DFT results

Q: What does r2SCAN meta-GGA give for Ni2Cu3Al3 (P-62m)?
A: The intrinsic resistivity at 300 K is 7.9 μΩ cm.